First-principles data

When the (111) surface of TmNiGe3 [Cmmm] (no spin) is calculated with r2SCAN, the surface energy is 1.17 J/m2. When the (011) HfNF surface [Fddd] is calculated with r2SCAN, the surface energy is 1.05 J/m2. When the (100) surface of B2 PdBe [Pm-3m] is calculated with r2SCAN, the surface energy is 1.86 J/m2. In the lab, Al2O3 (R-3c) shows a mean surface energy of 1 J/m² (from equilibrium with liquid nickel, sessile drop). When the (0001) surface of α-Al2O3 [R-3c] is calculated with r2SCAN, the surface energy is 1.88 J/m2. We ran PBE on the (100) BaRhGe<sub>3</sub> surface [I4mm] and found that its surface energy is 0.75 J/m2. We ran PBE on the (103) Zr<sub>2</sub>Ir surface [I4/mmm] and found that its surface energy is 1.55 J/m2. When the (100) surface of rock-salt ScP [Fm-3m] is calculated with PBE, the surface energy is 0.75 J/m2. When the (11-1) surface of RuSb2Te [P-1] is calculated with r2SCAN+rVV10, the surface energy is 1.03 J/m2. When the (001) surface of BiSCl [P21/m] is calculated with r2SCAN+rVV10, the surface energy is 0.23 J/m2. We ran r2SCAN+rVV10 on the (10-14) LaLuSb<sub>2</sub> surface [R-3m] and found that its surface energy is 0.72 J/m2. We ran r2SCAN+rVV10 on the (110) Zr<sub>5</sub>Te<sub>4</sub> surface [I4/m] and found that its surface energy is 0.68 J/m2. When the (331) YCuSb surface [F-43m] is calculated with r2SCAN, the surface energy is 0.73 J/m2.